Computed values

1. rhombohedral InSe$_3$Y (R3m, rhombohedral): DFT-HSE06 calculated energy band gap 1.51 eV